Computed values

r2SCAN gives La2Sn5 (Cmmm, #65) a 450 nm reflectance of 62 %, a 550 nm reflectance of 61 %, a 633 nm reflectance of 66 % and a 650 nm reflectance of 66 %.

r2SCAN predicts that Sr3Mg2In3 (Immm) has a 450 nm reflectance of 58 %, a 550 nm reflectance of 61 %, a 633 nm reflectance of 62 % and a 650 nm reflectance of 61 %.